## nickel disilicide (space group Fm-3m, #225), H_i diffusion, at the highest-energy saddle point for 3D diffusion, H coordinated by 2 Si and 2 Ni
r²SCAN results
energy ħω of the lower of the two H modes transverse to the diffusion path (frozen lattice): 65 meV
energy ħω of the higher of the two H modes transverse to the diffusion path (frozen lattice): 211 meV